{"formula": "rhombohedral GeSi7", "sg": "R3m", "xc": "PBEsol", "unit-cell edge length a [Å]": 3.865, "cell length c [Å]": 37.78}
{"formula": "theta-alumina", "case": "(001) face, slab thickness = 11.0 Å", "xc": "rigid-ion Morse (force field)", "surface energy σ [J m-2]": 2.45, "observed": "Al2O3 (phase not stated): mean surface energy 0.9 J/m²"}